orthorhombic MoTcO$_5$ (Pnma) by r²SCAN+U → volumetric mass density 4.37 g/cc, signed distance to the hull of all other phases (positive above) 77 meV atom⁻¹